Calculated properties

CsCaYTe₃ (No. 11) by r2SCAN+rVV10 -> mass per unit volume 4.84 g cm⁻³, ΔE vs. competing phases 33 meV per atom, cohesive energy Ec 4.20 eV per atom
Y₂CTe (No. 166) by r2SCAN+rVV10 -> mass per unit volume 5.93 g cm⁻³, ΔE vs. competing phases 6 meV per atom, cohesive energy Ec 5.83 eV per atom, DOS at the Fermi level 0.08 per eV per atom